Relaxed structures from a DFT study of the recoil ejection of SiF2 from the surface of a rearranged form of amorphous SiO2 with OH, then modified (added HF: 2.8 per nm²)

They can include metastable forms, forms that only their symmetry keeps from distorting, and reference structures, such as a clean host or a free molecule. Many lattices were held, and may come from another functional. Learned potentials proposed many of the starting structures, and made any amorphous part.

A slab (4 F, 16 H, 60 O and 29 Si atoms), relaxed in r2SCAN with the first 34 atoms held:
109
Lattice="12.0481 0 0 -0.1842 12.0409 0 0 0 25.8" pbc="T T F"
H 6.495 8.504 2
H 1.397 2.37 2.221
H 5.891 4.253 2.189
H 11.44 11.547 2.235
O 0.269 11.591 2.618
O 0.771 2.226 2.933
O 8.161 3.645 3.092
H 10.633 4.226 3.212
Si 6.606 3.958 3.436
Si 6.571 8.685 3.449
Si 0.771 0.764 3.654
O 7.192 10.182 3.743
H 2.94 4.14 3.884
Si 9.444 3.98 4.027
O 5.941 2.668 4.147
O 7.549 7.546 4.092
O 5.076 8.57 4.086
O 2.237 0.405 4.21
O 6.488 5.182 4.481
O 9.145 0.083 4.704
O 11.695 0.874 4.784
O 9.067 5.368 4.81
O 3.884 10.753 4.875
O 9.703 2.679 4.951
Si 7.654 6.183 4.968
Si 7.948 10.878 5.001
Si 3.326 0.06 5.346
Si 10.2 1.178 5.301
Si 4.285 9.267 5.312
O 8.806 9.659 5.647
O 2.968 8.441 5.835
O 6.863 11.426 6.101
O 5.329 9.28 6.562
O 2.308 11.819 6.685
Si 2.833 4.277 5.319
O 4.447 1.169 5.641
Si 5.273 2.547 5.618
O 2.687 5.848 5.643
O 1.548 3.506 5.954
O 4.216 3.724 5.966
O 7.499 6.413 6.557
O 6.471 2.643 6.685
Si 2.991 7.042 6.654
O 10.207 1.05 6.918
Si 9.211 9.594 7.242
O 4.481 6.914 7.297
Si 1.054 3.266 7.484
O 10.699 10.142 7.546
O 11.497 3.21 7.579
O 9.192 8.055 7.728
Si 6.972 11.526 7.722
O 8.868 3.162 7.84
O 1.93 7.028 7.887
Si 5.207 8.268 7.859
O 1.784 1.949 8.034
Si 10.237 2.277 7.993
Si 7.395 2.502 7.993
Si 7.929 7.07 7.963
Si 2.064 0.369 8.114
O 8.104 10.43 8.107
O 7.666 0.928 8.227
O 1.547 4.489 8.402
O 6.66 7.957 8.44
O 5.543 11.349 8.47
O 0.52 11.716 8.577
Si 11.509 10.56 8.895
O 3.261 0.085 9.144
Si 1.706 5.931 9.06
O 8.324 6.047 9.142
H 0.155 8.391 9.063
O 4.274 8.823 9.053
O 6.623 3.137 9.256
O 0.315 9.269 9.434
O 10.362 1.754 9.518
H 10.46 0.794 9.746
Si 4.568 11.848 9.679
O 0.4 6.422 9.86
O 10.527 11.168 10.017
O 2.957 5.826 10.084
F 5.529 5.921 10.055
O 5.295 1.146 10.37
H 1.789 9.123 10.41
Si 5.765 2.663 10.545
O 4.457 3.641 10.641
Si 4.047 9.151 10.631
Si 4.28 5.226 10.733
Si 8.541 6.258 10.744
H 10.177 10.579 10.771
O 4.48 10.701 10.808
O 2.5 8.855 11.037
H 9.677 2.437 11.062
O 10.117 6.431 11.057
Si 11.69 6.437 11.297
O 7.872 7.642 11.268
H 6.911 7.802 11.28
O 7.976 4.984 11.528
O 5.034 8.282 11.588
H 9.062 8.995 11.732
O 9.36 2.71 11.944
O 6.651 2.795 11.877
O 9.805 9.608 11.897
F 0.089 5.131 12.073
O 0.024 7.761 12.143
H 0.927 8.116 12.071
H 10.568 9.051 12.134
H 4.673 7.625 12.197
Si 8.04 3.547 12.265
F 4.307 5.682 12.257
F 7.998 3.792 13.824
